| Crystal | Space group | Method | Remark | Formation energy referenced to the P-4m2 phases of InGaSb2 and InGaP2 [meV atom⁻¹] |
|---|---|---|---|---|
| ordered In0.5Ga0.5Sb0.5P0.5 | I212121, #24 | DFT-HSE06 | doubtful: it includes the strain energy of another functional's geometry | 29.55 |
| ordered In0.5Ga0.5Sb0.25P0.75 | Fmm2, #42 | SCAN | doubtful: it includes the strain energy of another functional's geometry | 37.94 |